H/Si₀.₅Ge₀.₅(100)-(2×1) with two H per dimer, one on each atom, Zr atom (bonded to 4 Cl and H) of intact adsorbed ZrCl4, at a coverage of 0.82/nm²
functional: PBEsol ΔSCF on r2SCAN+rVV10 geometries
remark: not checked against measurements; one random arrangement of the alloy; less sure, as electrons probably drifted into a level that the hole pulls down; less sure for a transition metal in a compound
Zr 3d5/2 core-level shift with respect to Zr bound to 4 Cl atoms in gaseous ZrCl₄: -2.10 eV

interstitial H defect in the near-interface region of a HfO₂/SiO₂/Si₀.₇₅Ge₀.₂₅(001) stack with the Si₀.₇₅Ge₀.₂₅ strained to match Si, bottom (001) Si₀.₇₅Ge₀.₂₅/SiO₂ interface #4, site 0.5 Å into Si₀.₇₅Ge₀.₂₅, 1-fold coordinated to Si at q = +1, 1-fold to Si at q = -1
functional: DFT-HSE06
remark: one site in one model; this method missed its lab check; includes rebonding
1D configuration coordinate offset ΔQ, charge states +1/-1: 11.5 amu^½ Å

low-density amorphous InGaZnO₄ (4.75 g/cm³), H atom (neighbours Zn at 1.69 Å (which has 2 O), In at 1.84 Å (5 O); nearest O at 2.84 and 2.90 Å) at an O vacancy holding one H (charge -1; as H on metal; the missing O was bonded to 2 In and 1 Zn; nearest metals Zn at 1.8 Å, In at 2.3 Å, In at 2.3 Å, Ga at 3.2 Å and Ga at 3.7 Å)
functional: DFT-r2SCAN
remark: such values missed their lab check, which had only other elements; a learned potential made the glass; metals trap two of the electrons, and in HSE06 such forms are almost never as stable as charge +1
²H QCC (C_Q): 0.074 MHz
EFG asymmetry parameter η: 0.15

bare Mo(110) vs. a-SiO₂ (4.1 OH/nm²), initial uptake of tetrakis(dimethylamido)molybdenum after the inhibitor aniline (100 Pa; a layer with a one-molecule gap in each cell wherever it stays), precursor pressure of 10 Pa
functional: transition-state theory on r2SCAN+rVV10 (no better than guessing on published processes)
remark: this method missed its lab check on sticking probabilities; first steps on ideal surfaces, not a film's selectivity; one patch of a glass that a learned potential made; the slab has a lower form; this approach missed its lab check on selectivity; uptake on Mo(110) may be too high; uptake on SiO2 may be too high
lg of the substrate-to-substrate uptake rate ratio, Mo(110) divided by SiO₂, T = 150 °C: -0.3
lg of the substrate-to-substrate uptake rate ratio, Mo(110) divided by SiO₂, T = 250 °C: -1.8
lg of the substrate-to-substrate uptake rate ratio, Mo(110) divided by SiO₂, T = 350 °C: -2.9

amorphous Ga-Zn oxide (Ga:Zn = 1:5), O vacancy (charge +1; the missing O was bonded to 4 Zn; nearest metals Zn at 1.5 Å, Zn at 2.0 Å, Zn at 2.0 Å, Zn at 2.9 Å and Zn at 3.5 Å)
functional: DFT-r2SCAN
remark: not checked against measurements; a learned potential made the glass; this form is never the stable one in HSE06
standard deviation of the full EPR spectrum due to In, Ga and H hyperfine splittings: 0.4 mT
standard deviation σ of the entire In, Ga and H hyperfine pattern in ESR after removing the nucleus with the largest contribution: 0.2 mT
unpaired-spin participation ratio relative to the cell size (about 150 atoms): 0.085

the first transition state in the aqueous oxidation of the Si-Si bond of Si(OH)-Si across the dimer of a nine-atom cage cut from Si(100) and capped with H (a cluster model of silicon) by H2O2, 3 further explicit waters, etchant at 1 mol/L, multistep oxidation; at this point: Si-O forms and H transfer
functional: B3LYP-D4/C-PCM
Si(central)–Si(leaving) bond length: 2.397 Å
abs(ν_imag): 230 cm^-1
silicon–oxygen separation along the forming bond: 2.017 Å
angle between the forming bond and the leaving-group bond: 83 deg

reaction Si(CH3)(OC(CH3)(CHC(CH3)(O)))* → acac* + SiCH3* on Co(0001), acac: acetylacetonate
functional: r2SCAN+rVV10//rev-vdW-DF2
remark: the same calculation in rev-vdW-DF2 missed its lab check
forward barrier E_a,fwd, referenced to the adsorbed reactant: 0.68 eV

osmium in P6₃/mmc, substitutional Mo atom (Mo_Os)
functional: PBEsol on r2SCAN geometries
remark: not checked against measurements
heat of solution of Mo from bulk molybdenum: -0.35 eV

Mn_3 on single-layer WS₂, most stable cluster geometry obtained, surface reaction not included
functional: r2SCAN+rVV10
remark: this method missed its lab check
−E_form per atom of the adsorbed cluster, relative to isolated adatoms (positive = stable): 0.75 eV
average energy per atom needed to remove all atoms of the cluster from the surface to vacuum as free atoms: 1.40 eV

aqueous half-reaction [Cu(C2H4N4)(H2O)5]²⁺ + e⁻ ⇌ [Cu(C2H4N4)(H2O)2]⁺ + 3 H2O, ligand, in any protonation state: 3-amino-1,2,4-triazole
functional: PBE0-D3(BJ)/SMD//B3LYP-D4 with no outer waters and a literature proton hydration energy
remark: the same calculation in ωB97M-V/SMD missed its lab check; the method's mean absolute error on like measurements is 0.38 V
standard potential E° vs. SHE: 0.66 V

La₂Si₂O₇ in the amorphous state, reaction La-O + H2O → La-OH + H-O of one molecule with one La-O bond, one typical site with d(La–O) = 2.51 Å, CN(attacked La) = 7 O, CN(leaving O) = 1 Si + 2 La, angles at O = 97° and 136° to this bond
functional: PBE0-D3(BJ) on r2SCAN+rVV10 geometries
remark: barely checked against measurements; a learned potential made the glass; other bonds change too; probably about 0.2 eV too low, to judge by coupled cluster on molecules; the search is unsure in glasses with a metal
saddle-point energy (isolated molecule + pristine glass taken as zero): 0.24 eV
energy barrier relative to the most stable pre-reaction complex at the bond: 0.53 eV

Ta2N in P-3m1, randomly placed Cl atoms on N sites, 6.1 per 100 lattice sites, or 18% of the N sites
functional: DFT-PBEsol
remark: many defects may have changed form on relaxing; not fully relaxed
closest Cl···Cl contact: 2.66 Å
minimum Cl–N nearest-neighbor distance: 2.70 Å
minimum Cl–Ta nearest-neighbor distance: 2.36 Å
closest N···N contact: 2.96 Å
minimum N–Ta nearest-neighbor distance: 2.08 Å
closest Ta···Ta contact: 2.55 Å

LaScO₃ with the perovskite structure, (001)-oriented film under +1% biaxial strain, space group P21/m, pseudocubic setting with a ≤ b
functional: DFT-PBEsol
remark: the same calculation in r2SCAN+rVV10 missed its lab check; r2SCAN+rVV10 missed a lab check of how strain shifts anatase's soft mode
frequency of the a-polarised soft phonon: 151 cm^-1
frequency of the b-polarised soft phonon: 129 cm^-1
soft-mode frequency along the c axis: 151 cm^-1
fraction of the a-axis ionic permittivity due to the soft mode: 0.35
fractional soft-mode contribution to ε_ion along b: 0.59
fraction of the c-axis ionic permittivity due to the soft mode: 0.26

θ-tantalum(III) nitride, substitutional Sc impurity at the Ta site (Sc_Ta)
functional: DFT-r2SCAN
remark: not checked against measurements
relaxation volume: 1.3 Å³
dE_f/dε for biaxial strain in the (001) plane, tension positive: -84 meV/%
dE_f/dε (uniaxial stress ∥ [100], tensile ε > 0): -30 meV/%

Ba-substituted Pbca ZrO₂ (antipolar orthorhombic), Ba/(all cations) = 3.12%, compensating O vacancy site fraction = 1.56%, in-plane lattice fixed to the polar phase's (111) plane at -1% biaxial strain, most stable orientation of this phase, one Zr₃₁BaO₆₃ special quasirandom structure
functional: r2SCAN+rVV10
CN_eff(Ba): 7.1
d_mean(Ba), bond length: 2.614 Å
CN_eff(Zr): 6.7
d_mean(Zr), bond length: 2.142 Å
CN_eff(O): 3.3
d_mean(O), bond length: 2.141 Å

undercoordinated C atom with three Si neighbours near the interface of 4H-SiC/SiO₂ on the polar faces of the 4H-SiC, 0.8 Å into the 4H-SiC from interface 2, the C face, (000-1), of 4H-SiC against SiO2, total charge 0, reaction: C-H + HF → C-F + H2
functional: DFT-HSE06
remark: one path at one site in one model; more than one step, with one saddle converged; not checked against measurements
forward activation energy: 5.51 eV
energy of the transition state relative to the final state: 3.31 eV